Calculated properties

formula & space group & system & theory & remark & result \\
\hline
gas-phase reaction Sn(NEtMe)2 → Sn(NHMe)(NEtMe) + C2H4 & - & - & transition-state theory on CCSD(T)//PBE0-D3(BJ) & not checked against measurements & log10 of the high-pressure-limit unimolecular rate constant k∞ in s⁻¹ at 200 °C -15.8; log10 of the high-pressure-limit unimolecular rate constant k∞ in s⁻¹ at 300 °C -10.6; log10 of the high-pressure-limit unimolecular rate constant k∞ in s⁻¹ at 400 °C -7.0 \\
aqueous cleavage of the Si-N bond of Si(OH)3-N(SiH3)2 (a cluster model of silicon nitride) by HO2⁻ (keeping its O-O bond) & - & 3 further explicit waters, etchant at 1 mol/L, associative path & r2SCAN-D4/SMD//B3LYP-D4 & this method missed its lab check; the change with temperature is unreliable; ωB97M-V's Si-N barriers are far below those from measured etch rates & common logarithm of the transition-state theory (TST) rate per bond per second in 1 molar etchant at 80 °C 2.7 \\
Ce-doped antipolar orthorhombic ZrO₂ (Pbca, 6.25% cation substitution, dopants filling neighboring cation planes one after another, planes normal to the polar-phase b axis) & - & stress-free, Zr30Ce2O64 cell & r2SCAN+rVV10 & - & effective coordination of Ce atoms 6.8; mean bond length around Ce 2.269 Å; effective coordination of Zr atoms 6.8; mean bond length around Zr 2.152 Å; effective coordination of O atoms 3.4; mean bond length around O 2.155 Å \\
splitting of CHCHCHCHC* into CHCHCHC* + CH* on the mixed aluminum/rhodium-terminated RhAl(110) surface & - & - & rev-vdW-DF2 & not checked against measurements & reaction energy E_rxn, non-interacting separate adsorbates 0.68 eV \\
exchange reaction RhCl₃(g) + AlH(CH₃)₂(g) → RhHCl₂(g) + Al(CH₃)₂Cl(g) & - & - & ωB97X-D3(BJ) & - & reacting Al-H bond distance in reactant 2 1.59 Å; Al–H Mayer bond order in the second reactant (reacting bond) 0.94; q_Hirshfeld(Al) in reactant 2 0.55 e \\
clean Ru(0001) surface & - & C atom (in C6H7; bonded to 3 C, and to Ru of the surface) of reacted Pt(MeCp)Me3 (split into C2H6Pt (on Ru), C6H7 (on Ru) and CH3 (on Ru)), coverage 0.99 per nm² & PBEsol ΔSCF on r2SCAN+rVV10 geometries & not checked against measurements; other products may be lower & core-level C 1s binding-energy shift (relative to C bonded to 3 C and Pt in gaseous Pt(MeCp)Me3, after adding the adsorbate-free surface's work function) -1.18 eV \\
HfSiO4 & I41/amd & vacancy of Hf next to interstitial H, charge 0, spin 1/2, about C1 symmetry, nucleus: Hf with 8 O at 1.99 to 2.40 Å, 2.4 Å from the atom with the most spin & r2SCAN on HSE06 geometries & this charge is never the stable one & N↑ − N↓ in the atom's Voronoi cell -0.008 electrons \\
one Pd atom on free-standing pristine monolayer h-BN, at 4% biaxial tension & - & - & RPBE on r2SCAN+rVV10 geometries & the same calculation in r2SCAN+rVV10 missed its lab check & depth of the deepest binding site below the free-atom energy (positive if bound) 0.67 eV; relative energy of the permeation transition state (reference: isolated atom) 5.61 eV \\